Simulation summary

crystal	system	method	remark	result
iron–indium neutral-atom pair in isolation	lowest electronic state found	scalar-relativistic r2SCAN	-	highest occupied molecular orbital (HOMO) energy at r = 1.3 Å -3.74 eV; highest occupied molecular orbital (HOMO) energy at r = 1.4 Å -3.99 eV; highest occupied molecular orbital (HOMO) energy at r = 1.5 Å -4.11 eV; highest occupied molecular orbital (HOMO) energy at r = 1.6 Å -3.99 eV; highest occupied molecular orbital (HOMO) energy at r = 1.8 Å -3.48 eV; highest occupied molecular orbital (HOMO) energy at r = 2 Å -4.07 eV
amorphous Si3N4 with 4.3 NH2 and 4.3 NH per 100 Å² of surface	reaction [C5H7O2]* + Mo(PhEt)2 → [C5H7O2]Mo(PhEt)* + PhEt (Mo(PhEt)2 = bis(ethylbenzene)molybdenum) at a full inhibitor layer of acetylacetone (enol) (bound by Hacac + NH2* → C5H7O2* + NH3; 3.4 per nm²), 1.16 nm² cell	r2SCAN+rVV10	not checked against measurements; its edge-sharing tetrahedra may be unusually reactive; one patch of a glass that a learned potential made; the slab has a lower form	energy of the separated products relative to the separated reactants 1.34 eV